Computed values

[r2SCAN] low-density amorphous InGaZnO₄ (5.24 g/cm³), In atom (bonded to 6 O; 3.96 Å from the defect) at interstitial H (charge -1; as a hydroxyl; nearest metals Ga at 2.5 Å, In at 2.6 Å, In at 2.9 Å, Ga at 2.9 Å and In at 3.0 Å) (remark: not checked against measurements; a learned potential made the glass; metals trap two of the electrons, and in HSE06 such forms are almost never as stable as charge +1; includes a lasting rearrangement of the glass; without the cell's charged background, about 0.2 eV higher per unit of positive charge; with the core hole its sign may differ): initial-state indium 1s core-electron binding energy minus its mean value in the film without defects = -0.05 eV, initial-state indium 1s core-electron binding energy minus that of the same atom without the defect = -0.06 eV